DFT results

[HSE06 on r²SCAN geometries] In2O3 in the amorphous phase, O atom (of a hydroxyl; neighbours In at 2.12 Å (which has 5 O), In at 2.19 Å (6 O); H at 0.988 Å; 0.99 Å from the defect) at interstitial H (charge +1; as a hydroxyl; nearest metals In at 2.5 Å, In at 2.6 Å, In at 2.7 Å, In at 2.8 Å and In at 3.0 Å) (remark: such values missed their lab check; a learned potential made the glass): ¹⁷O QCC (C_Q) = -5.15 MHz, quadrupolar asymmetry = 0.18
[r²SCAN+rVV10] Ruddlesden-Popper Ba4Ti3O10, (001) film at +2% biaxial strain, space group Fmm2 (remark: not checked against measurements): ⟨Ba–X⟩ bond length = 2.825 Å, shortest Ba bond length = 2.712 Å, effective number of nearest neighbors around Ba = 10.2, largest Ba displacement magnitude u_max from ideal positions = 0.13 Å, ⟨Ti–X⟩ bond length = 1.941 Å, shortest Ti bond length = 1.852 Å